Calculated properties

crystal, symmetry, system, method, remark, result
clean Pt(111), -, "one impact of a neutral 14.3 eV Xe atom, projectile launched 45° from the normal, aimed to miss one top-layer platinum atom by 1.40 Å and another by 1.12 Å, 0 K substrate", PBEsol molecular dynamics, "not checked against measurements; one trajectory, not a mean", kinetic energy retained by the reflected xenon 6.67 eV; Xe energy retention on reflection 46.7 %
gas-phase dissociative ionization e⁻ + LaMe → La + CH3⁺ + 2 e⁻, -, -, r²SCAN-D4//ωB97X-D3(BJ), not checked against measurements; an atom's spin-orbit lowering may be too small, thermochemical threshold at 0 K 12.62 eV
isolated neutral Rh–Au diatomic system, -, "lowest electronic state found, relative to the separated-atom limit", scalar-relativistic ωB97M-V, not checked against measurements, pair interaction energy at an interatomic distance of 0.9 Å 436.6 eV; pair interaction energy at an interatomic distance of 1 Å 268.4 eV; pair interaction energy at an interatomic distance of 1.1 Å 169.0 eV; pair interaction energy at an interatomic distance of 1.2 Å 108.5 eV; pair interaction energy at an interatomic distance of 1.3 Å 69.84 eV; pair interaction energy at an interatomic distance of 1.4 Å 44.78 eV
a-In–Ga–Zn–O with cation ratio In:Ga:Zn = 3:1:1, -, "Zn atom (bonded to 4 O; 3.42 Å from the defect) at an O vacancy holding one H (charge +1; as H on metal; the missing O was bonded to 2 In and 1 Zn; nearest metals In at 1.8 Å, Zn at 1.9 Å, In at 2.1 Å, In at 3.3 Å and Zn at 3.4 Å)", r2SCAN, such values missed their lab check; a learned potential made the glass; includes a lasting rearrangement of the glass, ⁶⁷Zn quadrupolar coupling constant C_Q 30.8 MHz; electric-field-gradient (EFG) asymmetry η 0.48
gas-phase reaction LaCl3(NHMe2) → LaCl3 + HNMe2, -, -, PBE0-D3(BJ), not checked against measurements, ΔH_diss(298 K) of the bond 133.2 kJ/mol; entropy change of the reaction at 298 K and 1 bar 161 J/(mol K)
cubic AlAs, -, "Cu substituting for Al, optimal growth conditions for doping, Cu at 0 eV and Al at -1.24 eV on a chemical-potential scale where the pure elements are 0", r²SCAN with HSE06 band edges + a polaron self-interaction correction, not checked against measurements, charge-state -1 formation energy (EF at the VB maximum) 2.11 eV; E_form (EF at midgap) 1.07 eV
amorphous InGaZnO4, -, "O atom (bonded to 4 Zn at 1.90 to 2.04 Å), defect-free, quenched sample 2", HSE06 on r²SCAN geometries, such values missed their lab check; a learned potential made the glass, C_Q(¹⁷O) 2.42 MHz
the gas-phase dissociative electron attachment e⁻ + ZrCl2(OH)2 → ZrCl2(OH) + OH⁻, -, -, r²SCAN-D4//ωB97X-D3(BJ), not checked against measurements, thermochemical threshold at 0 K 3.67 eV
homolytic Ru–allyl bond cleavage in gas-phase Ru(allyl), -, -, CCSD(T)//ωB97X-D3(BJ), not checked against measurements; some of this molecule's thresholds have a large triples correction; an atom's spin-orbit lowering may be too small, D_0 2.82 eV
Si-doped wurtzite Al₀.₇₅Sc₀.₂₅N with Si on 6.25% of cation sites and charge-compensating vacancies on 2.08% of cation sites, -, "(0001) growth plane, -2% biaxial strain, disorder represented by a single quasi-random Al₃₂Sc₁₂Si₃N₄₈ supercell", r²SCAN+rVV10, not checked against measurements, "ε11^S (static, ⊥ c) 9.08; ε∥(0) for E ∥ c at fixed strain 11.52"
bixbyite In₂O₃, "Ia-3, no. 206", "P substituting for O, most favourable atomic arrangement for each defect charge", DD-r²SCAN, not checked against measurements, "algebraically smallest eigenvalue of Pij, the elastic dipole tensor, in the +1 charge state with EF at the valence-band edge (positive if the crystal expands) 9.2 eV; P2 (principal elastic dipole components ordered P1 ≤ P2 ≤ P3, positive = expansive), q = +1, EF = E_VBM 15.8 eV; elastic dipole tensor, max. principal value (q = +1, EF at VBM, > 0 for expansion) 29.1 eV"
hydroxylated monoclinic ZrO₂(-111) with 4.5 bridging OH nm⁻², -, "reaction Ru(tmm)(CO)3 → Ru(tmm)(CO)2* + CO (Ru(tmm)(CO)3 = tricarbonyl(trimethylenemethane)ruthenium) at a full inhibitor layer of (dimethylamino)trimethylsilane (bound by SiMe3(NMe2) + H* → SiC3H9* + C2H7N; 3.0 per nm²), less one molecule per cell,, 1.33 nm² supercell, gas pressure 10 Pa", transition-state theory on rev-vdW-DF2//r²SCAN+rVV10, not checked against measurements; an unconfirmed saddle; with estimated vibrations, "log10 of the site-normalized net reaction rate in s⁻¹ at 150 °C, with competing channels neglected -17.0; log10 of the site-normalized net reaction rate in s⁻¹ at 250 °C, with competing channels neglected -13.9; log10 of the site-normalized net reaction rate in s⁻¹ at 350 °C, with competing channels neglected -11.8"
gas-phase reaction GeH3(NHMe) → GeH2 + MeNH2, -, -, ωB97M-V//PBE0-D3(BJ), not checked against measurements, ΔH_298K for the reaction 140.4 kJ/mol; ΔG_rxn at 298 K and 1 bar 97 kJ/mol; ΔG_rxn at 500 K and 1 bar 67 kJ/mol; ΔG_rxn at 700 K and 1 bar 39 kJ/mol
the gas-phase ion-pair formation e⁻ + CH2(SiCl3)2 → SiCl3CH2SiCl2⁺ (rearranged) + Cl⁻ + e⁻, -, parent molecule: bis(trichlorosilyl)methane, PBE0-D3(BJ)//ωB97X-D3(BJ), not checked against measurements, thermochemical threshold at 0 K 7.84 eV
Me-amd adsorbed on Si-terminated CoSi2(111), -, "Me-amd: N,N'-dimethylacetamidinate", rev-vdW-DF2, -, "shortest interfacial N–Co bond, adsorbate N to surface Co 2.02 Å; shortest interfacial N–Si bond, adsorbate N to surface Si 1.81 Å; longest C–N bond in the adsorbed species 1.47 Å; C-C bond length of the adsorbed species 1.50 Å"
amorphous Al₂O₃ with 7.2×10¹⁴ OH/cm², -, "reaction O-H* + MoO2Cl2 → O-MoO2Cl* + HCl at a full inhibitor layer of pyrrole (bound by pyrrole + OH* → C4H4N* + H2O; 2.7 per nm²), less one molecule per cell,, 1.11 nm² surface unit cell", r²SCAN+rVV10, not checked against measurements; one patch of a glass that a learned potential made; the slab has a lower form, energy of the adsorbed products relative to the separated reactants -0.70 eV; E(separated products) − E(separated reactants) -0.12 eV
B2 LaMg, Pm-3m, r2SCAN structure, r²SCAN with spin–orbit coupling, -, mean Fermi velocity vF 4.14 ×10⁵ m/s
C, "P6₃/mmc, no. 194", "graphite-type structure, uniaxial tension along [0001], all other stress components relaxed", r²SCAN+rVV10, -, lateral strain normal to both the tensile axis and [2-1-10] at 1% elongation 0.0 %; lateral strain normal to both the tensile axis and [2-1-10] at 2.5% elongation 0.0 %; lateral strain normal to both the tensile axis and [2-1-10] at 5% elongation 0.0 %; lateral strain normal to both the tensile axis and [2-1-10] at 7.5% elongation 0.0 %; lateral strain normal to both the tensile axis and [2-1-10] at 10% elongation 0.0 %; lateral strain normal to both the tensile axis and [2-1-10] at 12.5% elongation 0.0 %
clean Mo(110), -, "ordered monolayer of the thiol C10H5F17S (R-SH → RS* + ½ H2, R = 1H,1H,2H,2H-perfluorodecyl)", BEEF-vdW on rev-vdW-DF2 geometries, "not checked against measurements; a small difference, which magnifies errors", energy change per molecule added on taking the packing density from 2.38 to 2.86 per nm² (negative if energy is released) -3.1 eV; energy change per molecule added on taking the packing density from 2.86 to 3.58 per nm² (negative if energy is released) -2.4 eV
"fluorinated wurtzite ZnO(0001), with 5.6 bridging F per nm²", -, "etch step *ZnF2 + *O + HF(g) + H2O(g) → *ZnF2-F + *O-H + H2O(g) (HF splitting its H-F bond over ZnF2 and O, with H2O as the proton's relay), surface unit cell of 1.08 nm²", ωB97M-V//r²SCAN+rVV10, not checked against measurements; other bonds change too; the polar slab has an unscreened field; the product isn't quite the equation's, "energy of reaction between the separated reactants and the separated products -0.76 eV; ΔE from separated reactants to adsorbed products, prior to desorption -1.87 eV; desorption energy of the gaseous reaction product 1.11 eV"
gaseous MoOF2⁺, -, "doublet, cation of: difluorooxomolybdenum", ωB97X-D3(BJ), -, R_Mo–O 1.613 Å; Mo–F interatomic distance (central atom to ligand) 1.787 Å; F–Mo–F angle 117 °; angle subtended at Mo by F and O 110 °
gaseous CoF, -, name: cobalt monofluoride, PBE0-D3(BJ)//ωB97X-D3(BJ), not checked against measurements, anion VDE 1.59 eV
the reaction CH3OH* + Cl* → CH3O* + HCl* on Rh(111), -, -, harmonic transition-state theory on r²SCAN+rVV10//rev-vdW-DF2, "the same calculation in rev-vdW-DF2 missed its lab check on barriers; only an estimate, as no saddle converged; the slab's lower magnetic state isn't used", "log10 of the forward rate coefficient in s⁻¹ per surface site at 200 °C, for unit coverages of the reactants -2.8; log10 of the forward rate coefficient in s⁻¹ per surface site at 300 °C, for unit coverages of the reactants 0.0; log10 of the forward rate coefficient in s⁻¹ per surface site at 400 °C, for unit coverages of the reactants 2.0; log10 of the reverse reaction rate per site in s⁻¹ at unit coverages and 300 °C 10.5"
the gas-phase dissociative electron attachment e⁻ + RuO2H → Ru(O)H⁻ + O, -, -, r²SCAN-D4//ωB97X-D3(BJ), not checked against measurements; a ground state's spin is unsure, thermochemical threshold at 0 K 4.08 eV
near-interface Ga vacancy with 3 added H in an amorphous HfO₂/amorphous InGa₃Zn₂O₈ stack, -, "d_int = 3.0 Å (in a-InGa₃Zn₂O₈, from interface #1)", TASK, one site in one model; shallow levels aren't counted; includes a wider rearrangement of the stack, stable charge state at the VBM of amorphous InGa₃Zn₂O₈ 3 e; stable charge state at the CBM of amorphous InGa₃Zn₂O₈ 0.00 e
Nb(110) with a terrace Cl density of 0.8 per nm², -, "etch step *NbCl3 + *Cl → NbCl4(g) (the Nb is an adatom, and takes Cl from the terrace), surface unit cell of 1.23 nm²", r²SCAN+rVV10, -, Bader charge of the reacting Cl at the TS -0.75 e
Mo₃Si, "Pm-3n, no. 223", "random vacancies on the Si sublattice, concentration 48% on the silicon sublattice, 12.0 per 100 sites overall", r²SCAN on PBEsol geometries, -, approximate relative contribution of silicon to the PDOS at EF 0.0 %; approximate relative contribution of molybdenum to the PDOS at EF 100 %
CH3NH adsorbed on Ni-terminated δ-Ni2Si(100) (axes b < a < c), -, -, optB88-vdW//rev-vdW-DF2, the same calculation in rev-vdW-DF2 missed its lab check, "formation energy taking CH₄(g), NH₃(g) and H₂(g) as reference states 0.03 eV"
β-Si₃N₄(0001) with 6.0 NH₂/nm² and 6.0 NH/nm², -, "band of the bend of NH bonded to two Si (the highest in wavenumber of 4 such; one mode per cell) at the reacting site after the step N-H* + Si(nPr)Cl3 → N-Si(nPr)Cl2* + HCl, 1.5 nm² supercell", r²SCAN+rVV10, not checked against measurements; the product may have lower forms, infrared intensity per cell for polarization perpendicular to the surface 90 km/mol
the gas-phase dissociation WOCl4(SMe2) → WCl4(SMe2) + O, -, -, ωB97M-V//ωB97X-D3(BJ), not checked against measurements, D_0 5.43 eV
TiO₂ in the brookite structure with substitution of 1 Hf for Ti per 8 f.u., -, unstressed, LDA, the same calculation in r2SCAN+rVV10 missed its lab check; these methods wrongly put other TiO2 phases below rutile; the brookite cell's phonons weren't tested, ΔE_tot w.r.t. the rutile-type phase -37.5 meV per formula unit
the second intermediate in the aqueous cleavage of the Hf-N bond of Hf(OH)3-NHHf(OH)3 (a cluster model of the oxidised surface of a nitride of Hf) by H2O2 (keeping its O-O bond), -, "3 further explicit waters, etchant at 1 mol/L, a path on which the metal first binds the new group; at this point: with the bond whole and a new group other than water on the metal", ωB97M-V/SMD//B3LYP-D4, -, Wiberg bond index of the Hf–N bond to the leaving group 0.37; IAO net charge q(Hf) of the central atom 1.65 e; intrinsic atomic orbital (IAO) charge of the departing nitrogen -0.98 e